According to r2SCAN, Sc4RuAg2Ga (R-3m) has a computed bandgap energy of 0.00 eV.
According to MACE-MPA-0 (machine-learned potential), Eu2Zn2SiGe (P-6m2, no. 187) (SL with (m, n) = (1, 1)) has a bulk modulus K of 50 GPa.